Computed values

formula, system, theory, TS bond length of the W–F bond that is cleaved [Å], lower bound on the magnitude of the imaginary frequency at the transition state [cm-1]
adsorbate-free W(110), "reaction WF6 → WF5* + F* (dissociative adsorption), 1.13 nm² surface cell", r2SCAN+rVV10, 2.10, 17